Computed values

When NbHfN [P4/nmm] is calculated with r2SCAN, the elastic tensor component C33 is 407.7 GPa, the elastic tensor component C44 is 117.4 GPa, the Drude ħω_p (rms average over x, y and z) is 4.565 eV, the intraband plasma energy for polarisation parallel to the basal plane is 4.707 eV, the bare c-axis plasma frequency ωp,c is 4.266 eV and the direction-averaged ρλ is 12.44 10⁻¹⁶ Ω m².